We ran DFT (r2SCAN) on BaRbSe4V (No. 62) and found that its formation energy from the elements is -1.48 eV per atom.

When MoSc17Zr18 (No. 149) is calculated with DFT-PBEsol, the atomic volume is 22.5 A^3/atom.

When K4(HNO3)3(NO3)4 (P1) is calculated with r²SCAN+rVV10, the atomic volume is 13.3 A^3/atom.

We ran DFT (r2SCAN) on OSc3 (No. 182) and found that its theoretical energy band gap is 0.00 eV.

We ran DFT (r2SCAN) on HfNTi (No. 65) and found that its crystal density is 9.64 g cm⁻³, its signed distance to the hull of all other phases (positive above) is 19 meV atom⁻¹, its cohesive energy is 6.67 eV per atom and its DOS at the Fermi level is 0.42 per eV per atom.

We ran DFT (r2SCAN) on Cr3SnC6SbTe2 (P3m1) and found that its atomic volume is 18.7 A^3/atom.

We ran DFT (r2SCAN) on CoGe2Y (No. 63) and found that its shear elastic modulus is 45 GPa and its modulus of elasticity in tension is 120 GPa.

When AlBe3CuO5 (No. 186) is calculated with DFT (r2SCAN), the theoretical energy band gap is 2.72 eV.

We ran DFT (r2SCAN) on FeMgN4Si2 (No. 7) and found that its atomic volume is 10.5 A^3/atom.

We ran DFT (r2SCAN) on Sr3Ru3O13 (P-1) (remark: the magnetic order is undecided) and found that its largest site-resolved magnetic moment is 0.79 Bohr magnetons, its μ0M is 0.06 T, its unsigned degree of spin polarisation at EF is 0.00 % and its energy of the lowest non-ferromagnetic order relative to the ferromagnetic state is -4 meV per magnetic atom.

We ran r²SCAN+rVV10, with faces that a learned potential relaxed and DFT didn't on Co3CsInSn4 (No. 191) and found that its formation energy of a 5 nm nanoparticle from MLIP-relaxed slabs (no DFT relaxation) is 0.071 eV per atom.

We ran DFT (r2SCAN) on bismuth tungsten oxide (No. 12) and found that its net spin moment is 0.00 μB per atom.

We ran DFT (r2SCAN) on N2SbU2 (No. 139) and found that its crystal density is 11.04 g cm⁻³, its signed distance to the hull of all other phases (positive above) is -167 meV atom⁻¹, its cohesive energy is 6.10 eV per atom and its DOS at the Fermi level is 0.47 per eV per atom. Experimentally, it has a density of 11.116 g/cm³ ((Na0.25Bi0.75)2O2Cl type, X-ray density).

We ran DFT (r2SCAN) on BaS4Sc2 (No. 62) and found that its atomic volume is 22.8 A^3/atom.

When the (10-10) surface plane of Pb4PdPt3 (No. 164) (slab: large) is calculated with RPBE, the energy of hydrogen adsorption with the revised Perdew–Burke–Ernzerhof (RPBE) functional is -0.24 eV, the energy of sulfur adsorption with the revised Perdew–Burke–Ernzerhof (RPBE) functional is -0.19 eV and the difference in energy of adsorption (H minus S) at the GGA-RPBE level is -0.05 eV.

When Al2GaLiN2O2 (No. 26) is calculated with hybrid DFT (HSE06), the atomic volume is 10.5 A^3/atom.